{"compound": "protonolysis reaction SiHCl2OH(g) + H2O(g) → SiHCl(OH)2(g) + HCl(g)", "method": "ωB97M-V//ωB97X-D3(BJ)", "Eckart tunneling correction factor for the highest transition state at 100 °C": 1, "Eckart tunneling correction factor for the highest transition state at 200 °C": 1, "Eckart tunneling correction factor for the highest transition state at 300 °C": 1, "Eckart tunneling correction factor for the highest transition state at 400 °C": 1}
{"compound": "reaction MoCp(CO)2(NO)(g) + 7/2 O3(g) → Mo(s) + 4 CO2(g) + 3 CO(g) + 1/2 N2(g) + 5/2 H2O(g)", "method": "CCSD(T) with measured sublimation enthalpies", "reaction enthalpy at 298 K [eV]": -29.22}
{"compound": "m-HfO2(-111) (hydroxylated, terminal OH 2.3/nm², bridging OH 2.3/nm²)", "system": "ordered monolayer of the silanetriol C12H28O3Si (O-H* + R-Si(OH)3 → O-Si(OH)2R* + H2O, R = dodecyl), molecular coverage 4.58 nm⁻², 2 per periodic cell", "method": "rev-vdW-DF2", "remark": "this kind of calculation missed its lab check; such changes were mostly too negative; the silanes aren't cross-linked", "ΔWF upon coating (vacuum-level offset, band bending not included) [eV]": -0.08}
{"compound": "amorphous WO3", "system": "reaction W-O + H2O → W-OH + H-O of one molecule with one W-O bond, at one 1.83 Å bond picked as typical, with the attacked W bonded to 6 O, and the leaving O to 2 W at an angle of 112° to the bond", "method": "PBE0-D3(BJ) on r²SCAN+rVV10 geometries", "remark": "barely checked against measurements; a learned potential made the glass; other bonds change too; its cells are open ones, with large voids; probably about 0.2 eV too low, to judge by coupled cluster on molecules; the search is unsure in glasses with a metal; includes the molecule's move from another atom, where it may react more easily; the attacked bond doesn't fully break", "ETS − E(lowest state of the molecule beside the bond) [eV]": 1.76}
{"compound": "Ru (ruthenium)", "space_group": "P63/mmc", "system": "Ti_Ru + B_i defect complex, 3.57 Å pair in a 96-site cell, 2 host atoms common to both first shells, B–Ru coordination number 6", "method": "r2SCAN", "relaxation volume difference ΔΩ_rel (pair minus sum of isolated defects) [Å^3]": 0.0, "maximum host-atom displacement [Å]": 0.13, "QTAIM atomic charge q(Ti) [e]": 1.43, "nearest Ti–Ru separation [Å]": 2.64, "displacement of Ti from the ideal lattice site [Å]": 0.02, "QTAIM atomic charge q(B) [e]": -0.05}
{"compound": "ZrN (zirconium nitride)", "space_group": "Fm-3m", "system": "freestanding (111) thin film (t = 3.04 nm), thickness 23 atomic layers, two Zr-terminated surfaces, T = 300 K, I ∥ [10-1]", "method": "PBEsol on rescaled r²SCAN geometries", "remark": "not checked against measurements; functionals differ widely on its moments; another spin state competes", "G_ball/W (ΔEF = -0.2 eV) [G₀/nm]": 25.6, "G_ball/W (ΔEF = -0.1 eV) [G₀/nm]": 26.2, "G_ball/W (ΔEF = +0.1 eV) [G₀/nm]": 27.0, "G_ball/W (ΔEF = +0.2 eV) [G₀/nm]": 29.3}
{"compound": "a-Al2SiO5", "system": "reaction Al-O + HBr → Al-Br + H-O of one molecule with one Al-O bond, at one 1.92 Å bond selected for low transition-state and product energies, attacked Al coordinated by 5 O, leaving O by 3 Al, Al–O–Al angles of 124° and 127° to the breaking bond", "method": "transition-state theory on r²SCAN+rVV10", "remark": "not checked against measurements; a learned potential made the glass; the search is unsure in glasses with a metal; no tunnelling or back reaction", "log10 of the rate constant in s⁻¹ from the pre-reaction complex at 400 °C": 9.9, "log10 of the reaction rate per bond in s⁻¹ at 400 °C, in equilibrium with the gas at 1 bar": 6.8, "log10 of the rate constant in s⁻¹ from the pre-reaction complex at 900 °C": 11.1, "log10 of the reaction rate per bond in s⁻¹ at 900 °C, in equilibrium with the gas at 1 bar": 6.3}
{"compound": "RhCl(PF3)2 adsorbed on the Rh(211) surface precovered with 7.9 × 10^14 O atoms/cm²", "system": "in-plane cell area 1.78 nm²", "method": "RPBE//rev-vdW-DF2", "remark": "the same calculation in rev-vdW-DF2 missed its lab check on clean surfaces; the surface itself rearranges; the layer rearranges into a higher form than its reference, and a lower one may exist; it may split as it lands", "binding energy to the surface (negative if bound) [eV]": -0.59}
{"compound": "clean (111) surface of iridium", "system": "band of the C-C stretch of CH3 bonded to C (mixed with the bend of CH bonded to two C and Ru; one mode per cell) at the reacting site after the step Ru(EtCp)2 → C14H17Ru* + H* (Ru(EtCp)2 dissociates at a C-H bond of an ethyl's CH3), in-plane cell area of 1.0 nm²", "method": "rev-vdW-DF2", "remark": "such values missed their lab check in r2SCAN+rVV10; the product may have lower forms", "harmonic wavenumber [cm⁻¹]": 960}
{"compound": "HfZrO4 (HZO)", "space_group": "Pc", "system": "complex formed by a Ta-on-Hf substitution and interstitial H (Ta(Hf)–H(i)), ordered alloy, ground-state structure in each charge state", "method": "HSE06", "remark": "not checked against measurements", "minimum principal component of the elastic dipole tensor for q = 0 (positive = expansive) [eV]": -4.2, "second-largest principal component of the elastic dipole tensor for charge state 0 (positive if the defect expands the lattice) [eV]": -1.0, "highest principal component of the elastic dipole tensor, P_max (charge state 0, positive for expansion of the host) [eV]": 0.2}
{"compound": "perovskite SrTiO3 with 4 Ba for Sr and 4 Hf for Ti in 8 formula units", "system": "one quasi-random cell, stress-free, space group Cc", "method": "PBEsol", "remark": "not checked against measurements", "lowest Γ-point optical phonon frequency (40-atom cell, no LO-TO splitting) [cm⁻¹]": 65, "frequency of the highest zone-center optical mode (40 atoms per cell, no LO/TO splitting) [cm⁻¹]": 843}
{"compound": "reaction Cu(P(CH3)3)(acac)* → Cu(CH3C(O)CHC(CH2)O)(P(CH3)3)* + H* on Al/Cu-terminated θ-CuAl2(101)", "system": "acac: acetylacetonate", "method": "optB88-vdW//rev-vdW-DF2", "remark": "the same calculation in rev-vdW-DF2 missed its lab check; only an estimate, as no saddle converged", "transition-state energy relative to the adsorbed reactant [eV]": 0.86, "transition-state energy relative to the gas-phase reactant [eV]": -2.00}